KH₇C₃O₃ (space group C2/m) was studied in r2SCAN+rVV10, where its elastic constant C46 equals 0.2 GPa. Within r2SCAN+U, HfVSi2O7 (space group C2) is found to have a bulk modulus B_0 of 163 GPa. Within DFT (r2SCAN), K₄Na₂TeO₆ (space group P2₁/c) is found to have a K 3p orbital occupancy per atom of 5.9, an occupied K 3p band center relative to the valence band maximum of -12.69 eV, a Te 5s orbital occupancy per atom of 0.7, an occupied Te 5s band center relative to the valence band maximum of -8.42 eV, a Te 5p orbital occupancy per atom of 1.3 and an occupied Te 5p band center relative to the valence band maximum of -4.28 eV. Within DFT (r2SCAN), CrRh4Al3 (space group Pmmm) is found to have a PDOS(E_F) of chromium 3d orbitals per eV per atom of Cr of 1.40, a PDOS(E_F) of rhodium 4d orbitals per eV per atom of Rh of 0.53 and a PDOS(E_F) of aluminum 3p orbitals per eV per atom of Al of 0.085. Within r2SCAN shifted to the HSE06 gap, Ca₃O₂(AsO₄) (space group Cmc2₁) is found to have a refractive index n_a at 589 nm of 1.75, a refractive index n along [010] at λ = 589 nm of 1.73 and a refractive index n in the crystallographic c direction at λ = 589 nm of 3.05. Within DFT (r2SCAN), CrSi₄P₄ (space group P1) is found to have a cell volume per atom of 17.1 A^3/atom. Within r2SCAN+rVV10, NiScInTe₃ (space group Cmcm) is found to have a cell volume per atom of 25.8 A^3/atom. Within DFT (r2SCAN), ZnMn4N3 (space group P63/mmc) is found to have a net magnetization of 0.00 μ_B/atom. Within r2SCAN+rVV10, Cs₂TiTeS₂ (space group Cmcm) is found to have a Ti–S nearest-neighbor distance of 2.39 Å, a Ti–Te nearest-neighbor distance of 2.61 Å and a Cs–S nearest-neighbor distance of 3.50 Å. Within r2SCAN+U, Mg14FeAlO16 (space group Pmmm) is found to have a net magnetization of 0.00 μ_B/atom. Within DFT (r2SCAN), Ti4N3 (space group R-3m) is found to have a formation enthalpy of -1.75 eV per atom. BaCo₂Ge₂ (space group Fddd) was studied in DFT (r2SCAN), where its Bader partial charge averaged over Ba sites equals 1.27 e, its Bader partial charge averaged over Co sites equals -0.22 e and its Bader partial charge averaged over Ge sites equals -0.41 e. Sr₃Ge₂B₆O₁₆ (space group P-1) was studied in DFT (r2SCAN), where its ⟨V_Bader⟩(Sr) equals 16.6 Å3, its ⟨V_Bader⟩(Ge) equals 7.6 Å3, its ⟨V_Bader⟩(B) equals 1.3 Å3 and its ⟨V_Bader⟩(O) equals 13.9 Å3. Within DFT (r2SCAN), Ba₄RhTi₃O₁₂ (space group P3m1) is found to have a Ba 5p orbital occupancy per atom of 5.9, an occupied Ba 5p band centre relative to E_F of -11.27 eV, a Rh 4d orbital occupancy per atom of 7.0, an occupied Rh 4d band centre relative to E_F of -3.47 eV, a Ti 3d orbital occupancy per atom of 2.0 and an occupied Ti 3d band centre relative to E_F of -3.89 eV. C₁₅H₁₃ClN₂S (space group P-1) was studied in r2SCAN+rVV10, where its cell volume per atom equals 10.2 A^3/atom. Pb₅TeO₈ (space group P2₁/c) was studied in DFT (r2SCAN), where its Pb 6s orbital occupancy per atom equals 1.8, its occupied Pb 6s band center relative to the valence band maximum equals -5.74 eV, its Pb 6p orbital occupancy per atom equals 1.1, its occupied Pb 6p band center relative to the valence band maximum equals -2.74 eV, its Te 5s orbital occupancy per atom equals 0.7 and its occupied Te 5s band center relative to the valence band maximum equals -9.67 eV. Within DFT (r2SCAN), Ce₂PuN₂Te₂ (space group C2/m) is found to have a bulk resistivity times mean free path along the axis where the product is largest of 184 ×10⁻¹⁶ Ω m² and a current spin polarization of 100 %. CaCu₃Si₂ (space group C2/m) was studied in DFT (r2SCAN), where its ⟨V_Bader⟩(Ca) equals 13.6 Å3, its ⟨V_Bader⟩(Cu) equals 14.0 Å3 and its ⟨V_Bader⟩(Si) equals 19.3 Å3. Hf₂Pt₃Zn₂ (space group C2/m) was studied in DFT (r2SCAN), where its absolute value of the nuclear quadrupole coupling constant of zinc equals 17.3 MHz and its highest zero-field quadrupole resonance frequency of the Zn nuclei equals 5.18 MHz. Within DFT (r2SCAN), SrMgIn6 (space group Amm2) is found to have a ⟨V_Bader⟩(Sr) of 20.7 Å3, a ⟨V_Bader⟩(Mg) of 9.7 Å3 and a ⟨V_Bader⟩(In) of 31.8 Å3. Within DFT (r2SCAN), Sc₂MoRu₅B₂ (space group P4/mbm) is found to have an ε_1 at 633 nm of 16 and an ε_2 at 633 nm of 32. Within DFT (r2SCAN), La4YAu5 (space group P4/mmm) is found to have an interband imaginary permittivity ε″ at 3 eV of 4.0 and an interband imaginary permittivity ε″ at 5 eV of 9.2. Within r2SCAN shifted to the HSE06 gap, Ca8P5H (space group I-4) is found to have a long-wavelength index of refraction of 2.68, an ε_inf of 7.20, an optical constant n at 589 nm of 3.09, a Δn(λ → ∞) of 0.046, a Δn at 589 nm of 0.080 and a lowest photon energy with direct absorption coefficient α_dir ≥ 1 μm⁻¹ of 2.46 eV. ScTiFeCo (space group F-43m) was studied in DFT (r2SCAN), where its Bader partial charge averaged over Sc sites equals 1.41 e, its Bader partial charge averaged over Ti sites equals 1.21 e, its Bader partial charge averaged over Fe sites equals -1.27 e and its Bader partial charge averaged over Co sites equals -1.35 e.